- gas-phase reaction Hf(vinyl)(OMe)3 → HfH(OMe)3 + C2H2: PBE0-D3(BJ) (remark: not checked against measurements) activation enthalpy at 298 K (one step) 208.8 kJ/mol, activation entropy at 298 K and 1 bar (one step) -3 J/(mol K)
- one Sn atom on free-standing monolayer 1H-MoSe2 with one Mo vacancy: r²SCAN+rVV10 (remark: not checked against measurements; a trap on the path costs more to leave; leaving the opening costs more) barrier to pass through the sheet from where it lands 0.52 eV
- α-quartz SiO2(0001) with 9.7 geminal silanols per nm², etch step (*O)2Si(OH)2 + HCl(g) → (*O)SiCl(OH)2 + *OH (HCl breaking the Si-O back bond), 1.44 nm² cell: ωB97M-V//r²SCAN+rVV10 (remark: r2SCAN+rVV10 missed its lab check on barriers) activation barrier (from the adsorbed state) 1.72 eV, transition-state energy (relative to the separated reactants) 1.46 eV, reverse barrier 0.47 eV, overall barrier (largest rise from any state to a later one) 1.72 eV
- Si–O bond scission in Si(OSiH3)2(CH3)–OSiH3 (low-k SiCOH cluster model) by H3PO4 together with H3O⁺ in water, direct mechanism with no adduct intermediate, 3 additional explicit waters, preformed etchant complex at 1 mol/L: r²SCAN-D4/SMD//B3LYP-D4 (remark: this method missed its lab check) Gibbs energy barrier at 25 °C (largest rise from the reactants or any minimum reached first) 71.2 kJ/mol, log10 of the Eyring rate per bond in s⁻¹ (25 °C, 1 mol/L of preassociated etchant) 0.3
- clean Cu(111), N atom (in C6H15InN; bonded to 3 C, and to Cu of the surface) of reacted (3-dimethylaminopropyl)dimethylindium (split into C6H15InN (on Cu) and CH3 (on Cu)), surface coverage 1.14 nm⁻²: RPBE ΔSCF on r²SCAN+rVV10 geometries (remark: not checked against measurements; other products may be lower) core-level N 1s binding-energy shift (relative to N bonded to 3 C and In in gaseous InMe2(dmp), after adding the adsorbate-free surface's work function) -0.97 eV
- Ti(HCl)(NH)Cl adsorbed on N/Ti-terminated TiN(100): rev-vdW-DF2 Ti-N bond length within the adsorbate 1.82 Å, N-H bond length within the adsorbate 1.02 Å
- fluorinated α-Al2O3(0001), with 5.1 terminal F and 5.1 bridging F per nm², etch step *AlF2 + HF(g) → *AlF2-F + H (on 1 O) (HF splitting its H-F bond), A_cell = 1.37 nm²: HSE06-D3(BJ)//r²SCAN+rVV10 (remark: not checked against measurements; a higher saddle may lie on the way) activation barrier (from the adsorbed state) 0.68 eV, transition-state energy (relative to the separated reactants) -0.06 eV
- stack of amorphous SiO2 on monolayer MoS2, interface #1: HISS (remark: one small model of the interface; the same calculation in HSE06 missed its lab check) valence band offset (VBM of monolayer MoS2 less that of amorphous SiO2) 3.33 eV, conduction band offset (CBM of amorphous SiO2 less that of monolayer MoS2) 3.07 eV
- polar orthorhombic (Pca21) Hf0.5Zr0.5O2 with La on 6.25% of the cation sites and F on 3.12% of the anion sites, zero pressure, single Hf15Zr15La2O62F2 SQS realization, lowest switching path found with all atoms free to move independently, 32 f.u.: HSE06 on r²SCAN+rVV10 geometries (remark: not checked against measurements; the saddle is unconfirmed) switching barrier 42.0 meV per formula unit
- Zr–N bond scission by HF(aq) in the Zr(OH)3-NHZr(OH)3 cluster model of an oxidized Zr nitride surface, 3 additional explicit water molecules, 1 M etchant, pathway in which the metal first binds the incoming group: LC-ωPBE-D3(BJ)/SMD//B3LYP-D4 (remark: this method missed its lab check; no saddle was found, so a constrained structure stands in for it; includes the metal's uptake of water; the metal may hold too few waters; forms with a further bridge, which can be much lower, were left out) Gibbs energy of the second transition state relative to the separated reactants (Zr-N breaks, 25 °C) -122.8 kJ/mol
- neutral Rh atom interacting with a neutral In atom in vacuum, pair energy minus the sum of the isolated-atom energies, lowest state found: scalar-relativistic LDA (remark: not checked against measurements) interaction energy (0.8 Å apart) 596.6 eV, interaction energy (0.9 Å apart) 369.0 eV, interaction energy (1 Å apart) 236.5 eV, interaction energy (1.1 Å apart) 152.9 eV, interaction energy (1.2 Å apart) 98.53 eV, interaction energy (1.3 Å apart) 62.79 eV
- removal of one hydrogen atom from an isolated AlH2(OH) molecule to leave AlH(OH): CCSD(T)//ωB97X-D3(BJ) (remark: not checked against measurements) bond dissociation energy at 0 K 3.60 eV
- ZrCp(NMe2)3 adsorbed on β-Si3N4(0001) with 6.0 F and 6.0 NH per nm², undissociated, 0.67 molecules/nm²: r²SCAN+rVV10 net Bader charge on the adsorbate 0.05 e, vacuum level shift on adsorption -0.10 eV
- the aqueous equilibrium [Y(H2O)8]³⁺ + C6H5O7³⁻ ⇌ [Y(C6H5O7)(H2O)5] + 3 H2O, ligand, in any protonation state: citrate: PBE0-D3(BJ)/SMD//B3LYP-D4 with 12 explicit outer waters (remark: the same calculation in ωB97M-V/SMD missed its lab check; the method's mean absolute error on like measurements is 2.2 log units) log10 of the binding constant at 25 °C 16.0
- Ni_Pd in the outermost atomic layer of Pd(100): BEEF-vdW on rescaled rev-vdW-DF2 geometries (remark: the same calculation in rev-vdW-DF2 missed its lab check on pure metals; magnetic, but relaxed without spin; reference state: magnetic, but relaxed without spin) segregation energy (from the like site 3.9 Å deep, negative if this site is favored) 0.20 eV
- polar orthorhombic (Pca21) ZrO2 with Mg on 3.12% of the cation sites and compensating vacancies on 1.56% of the O sites, (111) film at +2% biaxial strain, one quasi-random Zr31MgO63 cell: r²SCAN+rVV10 (remark: not checked against measurements) mean static permittivity (at fixed strain) 28.0, static permittivity normal to the film (at fixed strain) 27.5, mean optical permittivity 4.97, static permittivity along the long axis a (at fixed strain) 22.1, static permittivity along b (at fixed strain) 29.9, static permittivity along the polar axis c (at fixed strain) 31.9
- amorphous oxide with a metal composition of In:Ga:Zn = 1:3:6, metal with a share of the trapped electrons at an O vacancy holding one H (charge -1; with two electrons trapped on metals): LAK ΔSCF on r²SCAN geometries (remark: not checked against measurements; a learned potential made the glass; without the cell's charged background, about 0.2 eV higher per unit of positive charge; some sites may ionize in a larger cell; some sites aren't minima in HSE06; some sites include a lasting rearrangement of the glass; most sites are probably less stable than at charge +1) core-level Ga 2p binding-energy shift (relative to its element's mean in the defect-free film, mean over 7 sites where that is Ga) -0.51 eV, core-level Ga 2p binding-energy shift (relative to its element's mean in the defect-free film, lowest of 7 sites where that is Ga) -0.80 eV, core-level Ga 2p binding-energy shift (relative to its element's mean in the defect-free film, highest of 7 sites where that is Ga) -0.22 eV
- C at the coincidence interface of Cu(111) with N-terminated WC-type TaN(0001), one solute atom per 0.66 nm², matched at 4:3 surface cells, rotated by 30°, TaN strained by -0.6% and -0.6%: GGA-PBEsol (remark: the same calculation in r2SCAN missed its lab check; an idealized interface, with no sites tried inside the TaN; the fracture surfaces are metastable) Rice-Wang change in the work of separation per solute atom (negative if embrittling) (solute on the TaN fracture surface) -1.28 eV
- wurtzite GaN with 8.33% Yb on the cation sublattice, stress-free, Ga44Yb4N48 SQS supercell, one configuration: HSE (remark: not checked against measurements) longitudinal sound speed along c at open circuit 7.32 km/s
- reaction Cl2 + SiF2(SiH3)2 → SiF2Cl(SiH3) + SiH3Cl in aqueous solution, un-ionized molecules at 1 M in pure water, without explicit solvation: PBE0-D3(BJ)/SMD//B3LYP-D4 (remark: checked against only a few measurements) Gibbs energy of reaction at 25 °C -370.2 kJ/mol
- organosilicate glass (SiCOH) with one methyl group to three Si (modelled as Si30C10O55H30), reaction Si-O + HF → Si-F + H-O of one molecule with one Si-O bond, at one 1.64 Å bond picked for a low transition state, with the attacked Si bonded to 3 O and 1 C, and the leaving O to 2 Si at an angle of 124° to the bond: transition-state theory on r²SCAN+rVV10 (remark: not checked against measurements; the glass is a bond-switching model; may be several orders of magnitude too high; no tunnelling or back reaction) log10 of the rate constant in s⁻¹ (once the molecule is beside the bond, 25 °C) -2.7, log10 of the rate per bond in s⁻¹ (in equilibrium with the gas at 1 bar, 25 °C) -3.2
- gas-phase reaction SnMe3(NHiPr) → SnMe3(NH2) + propene: r²SCAN-D4//PBE0-D3(BJ) (remark: not checked against measurements) activation enthalpy at 298 K (one step) 248.7 kJ/mol
- the reaction NH3* → NH2* + H* on Ru(0001) precovered with 9.8 CH per nm², 1.02 nm² cell: r²SCAN+rVV10//rev-vdW-DF2 (remark: the same calculation in rev-vdW-DF2 missed its lab check on clean surfaces' barriers; the barrier may be too high, as the path starts above the reactants' lowest state) activation barrier from the adsorbed reactant 1.28 eV, reverse activation barrier from the separately adsorbed products 1.41 eV, energy of the transition state less that on the clean surface, both relative to the gas 0.17 eV
- O vacancy with added H near the amorphous Al2O3/amorphous InGaZnO4 interface, 5.1 Å deep in a-Al2O3, measured from interface 1: TASK (remark: one site in one model; the passivant doesn't stay bonded at the defect; the same calculation in HSE06 missed its lab check) transition level above valence band of amorphous InGaZnO4 (+3/+1) 1.91 eV